According to PBEsol, AuCuInGaTe3Se (space group P1) has a formation energy per atom of -0.23 eV per atom. According to SevenNet-0 (machine-learned potential), YCoNiB2 (space group I-4m2) has a Hill-averaged shear modulus GH of 73.71 GPa, an aggregate Young's modulus Y (VRH) of 188.8 GPa, an elastic tensor component C11 of 294.5 GPa, an elastic tensor component C12 of 92.81 GPa, an elastic tensor component C13 of 90.90 GPa and an elastic tensor component C33 of 184.1 GPa. According to PBEsol+DMFT, NbRhCo3Ni (space group #160) has a max. long-lived d moment (PM state) of 0.691 μ_B, a max. instantaneous d moment of 1.749 μ_B and a quasi-particle mass in units of the bare band mass of 1.977. At the LDA level, CuSc2O (space group #160) shows a N(E) within ~0.2 eV of EF of 0.787 states/eV per atom and a mean magnitude of the group velocity on the Fermi surface of 2.365 10⁵ m/s. At the r²SCAN+D3(BJ) level, HfZrSnS6 (space group Cm) shows an average distance between Hf and its 6 nearest neighbours of 2.548 angstrom and an average distance between Zr and its 6 nearest neighbours of 2.569 angstrom. At the PET-OMAD-S (machine-learned potential) level, InAu2Sb (space group #166) shows a B0 of 81 GPa. According to LDA, TaVSn2 (space group #107) has an average volume per atom of 19.9 Å³/atom. According to r²SCAN+D3(BJ), ScBi3Se2Te4 (space group #6) has a calculated energy gap of 0.96 eV.